compound & space group & case & method & result \\
\hline
AcHf2N3 & Immm & - & r2SCAN & formation energy -1.71 eV per atom \\
Hf$_{2}$Ni$_{2}$P$_{3}$(10$\bar{1}$) surface & C2/m & without spin polarization & r2SCAN & surface energy 1.10 J/m² \\